DFT results

r2SCAN run on InAg7O4 (space group R-3m) finished: hole effective mass (harmonic mean over directions) = 0.359 m₀